Calculated properties

Formula; Space group; Case; Method; Remark; Defect formation energy [eV]
CdHgS2; R3m, #160; neutral point defect F_i, 28-atom cell, from the pure elements; r²SCAN+rVV10; doubtful; -1.79